DFT results

Formula, Symmetry, Method, Remark, Result
V4Mo3 intermetallic, "I4/mmm, no. 139", WC, -, electronic DOS in a window of about ±0.2 eV centered on the Fermi energy 0.976 states/eV per atom
MoCo5Al2 intermetallic, "R-3m, no. 166", GGA-PBEsol, doubtful, electronic DOS in a window of about ±0.2 eV centered on the Fermi energy 1.013 states/eV per atom; degree of spin polarisation around EF -27.31 %; maximum local spin moment 1.571 μ_B